| crystal | space group | functional | remark | calculated E$_{g}$^SOC [eV] |
|---|---|---|---|---|
| monoclinic Pd$_{2}$Au$_{3}$Ga$_{2}$ intermetallic | #12 | DFT (r2SCAN) | - | 0.00 |
| orthorhombic BaPtZn intermetallic | #62 | DFT (r2SCAN) | - | 0.00 |
| Ti5WC5 | C2/m | DFT (r2SCAN) | - | 0.00 |
| rhombohedral Tl$_{4}$La$_{3}$YS$_{8}$ (thallium lanthanum yttrium sulfide) | #166 | r2SCAN+rVV10 | - | 1.96 |
| trigonal ZrTa$_{3}$V$_{8}$ intermetallic | #156 | DFT (r2SCAN) | - | 0.00 |
| rhombohedral Ca$_{2}$Pt$_{3}$Al intermetallic | #166 | DFT (r2SCAN) | - | 0.00 |
| tetragonal Ba$_{2}$ScPd$_{4}$Sn$_{3}$ intermetallic | #115 | DFT (r2SCAN) | - | 0.00 |
| orthorhombic Ba$_{2}$Ga$_{3}$Sn intermetallic | #25 | DFT (r2SCAN) | - | 0.00 |
| orthorhombic FePd$_{4}$Au intermetallic | #47 | DFT (r2SCAN) | - | 0.00 |
| cubic HfTcRhSn intermetallic | #216 | DFT (r2SCAN) | - | 0.00 |
| tetragonal Y$_{5}$Bi$_{4}$Se (yttrium bismuth selenide) | #87 | r2SCAN+rVV10 | - | 0.00 |
| tetragonal Hf$_{3}$ZrCu$_{2}$ intermetallic | #99 | DFT (r2SCAN) | - | 0.00 |
| hexagonal MnPtGa intermetallic | #189 | DFT (r2SCAN) | - | 0.00 |
| rhombohedral Rb$_{4}$PrAc$_{3}$O$_{8}$ (rubidium praseodymium actinium oxide) | #166 | hybrid DFT (HSE06) | 4f levels left out | 4.05 |
| hexagonal RhAuZn intermetallic | #194 | DFT (r2SCAN) | - | 0.00 |
| orthorhombic AgBiPtTe$_{3}$ (silver bismuth platinum telluride) | #62 | hybrid DFT (HSE06) | - | 0.00 |